{"formula": "isolated Pt(ads) on biaxially strained Cu(110) (ε = −1.5%, compressive)", "xc": "transition-state theory on PBEsol with r2SCAN+rVV10's prefactor", "remark": "not checked against measurements", "rate per path of hopping in the easiest direction (25 °C) [s⁻¹]": 4300, "rate per path of hopping in the easiest direction (100 °C) [s⁻¹]": 240000, "rate per path of hopping in the easiest direction (250 °C) [s⁻¹]": 2.2e+07, "rate per path of hopping in the easiest direction (400 °C) [s⁻¹]": 2.8e+08}